Computed values

As4La3Rh7 in C2/m, no. 12; r²SCAN; interband part of Im ε(ω) at a photon energy of 0.5 eV 49; interband part of Im ε(ω) at a photon energy of 0.75 eV 36; interband part of Im ε(ω) at a photon energy of 1 eV 29; interband part of Im ε(ω) at a photon energy of 1.25 eV 29; interband part of Im ε(ω) at a photon energy of 1.5 eV 25; interband part of Im ε(ω) at a photon energy of 2 eV 20